- TiSnSi2O8 (P3): optB86b-vdW (remark: doubtful: it includes the strain energy of another functional's geometry) ΔE_mix vs. P321 TiSiO4 and P321 SnSiO4 4.029 meV atom⁻¹